Simulation summary

When MgZrNi<sub>4</sub> (F-43m) is calculated with r2SCAN, from the optical spectrum, the intraband plasma energy ħω_p is 2.81 eV.